First-principles data

According to DFT-PBEsol, BiHfLaO$_{6}$ (space group #149) has a bulk modulus K of 125 GPa. At the SevenNet-l3i5 (machine-learned potential) level, GeRu$_{3}$ (space group #221) shows a lowest zone-center optical phonon frequency (negative if imaginary) of 74.80 cm-1.